Simulation summary

Calculations on CO₂ (space group Pbcn) (at a pressure of 4 GPa) with rVV10 yield a softest optical mode frequency at q = 0 (negative if unstable) of -39.99 cm⁻¹. With MACE-MPA-0 (machine-learned potential), we obtain for Co7Cu (space group Imm2) a softest optical mode frequency at q = 0 (negative if unstable) of 99.81 cm⁻¹. Calculations on Ta₆HgAu (space group P4/mmm) with PET-OMAD-S (machine-learned potential) yield a softest optical mode frequency at q = 0 (negative if unstable) of 30.16 cm⁻¹. With PET-OMat-S (machine-learned potential), we obtain for FeCoNi₆ (space group P4/mmm) a softest optical mode frequency at q = 0 (negative if unstable) of 141.7 cm⁻¹. Calculations on CaScAu₂Ge₂ (space group P3̄m1) with MACE-MPA-0 (machine-learned potential) yield a softest optical mode frequency at q = 0 (negative if unstable) of 29.93 cm⁻¹. With MACE-MPA-0+D3(BJ) (machine-learned potential), we obtain for C₅₂H₆₂Si₂ (space group P1̄) a softest optical mode frequency at q = 0 (negative if unstable) of 24.31 cm⁻¹. With PET-OMAD-S (machine-learned potential), we obtain for Ba₂AuAg₃Ge₄ (space group P4̄m2) a softest optical mode frequency at q = 0 (negative if unstable) of 17.93 cm⁻¹. With PET-OMat-S (machine-learned potential), we obtain for ZnPbH₆ (space group R3̄m) a softest optical mode frequency at q = 0 (negative if unstable) of 11.07 cm⁻¹. With PET-OMat-S (machine-learned potential), we obtain for MnPd₃Co₃Pt (space group P4mm) a softest optical mode frequency at q = 0 (negative if unstable) of 93.84 cm⁻¹. Calculations on Cd₃Dy (space group Fm3̄m) with MACE-MPA-0 (machine-learned potential) (remark: not the ground state) yield a softest optical mode frequency at q = 0 (negative if unstable) of 88.12 cm⁻¹. Calculations on Mg₂Cd₃Se₄Te (space group Imm2) with MACE-MPA-0 (machine-learned potential) yield a softest optical mode frequency at q = 0 (negative if unstable) of 32.76 cm⁻¹. With DFT (PBEsol), we obtain for TiNbSb (space group Pnma) a softest optical mode frequency at q = 0 (negative if unstable) of 45.01 cm⁻¹.